DFT results

When a niobium substitutional on zirconium (Nb$_\text{Zr}$) in m-ZrO$_{2}$ (defect charge of +1) is calculated with DFT (r2SCAN), the mean Bader charge per atom for 2 Zr atoms lying 3.4 Å from the defect center is 2.67 e, the mean Bader charge per atom for 3 Zr atoms lying 3.5 Å from the defect center is 2.66 e, the q$_{Bader}$(Zr) for one atom 3.6 Å from the defect center is 2.67 e, the q$_{Bader}$(O) for one atom 3.7 Å from the defect center is -1.30 e and the mean Bader charge per atom for 2 Zr atoms lying 3.9 Å from the defect center is 2.67 e.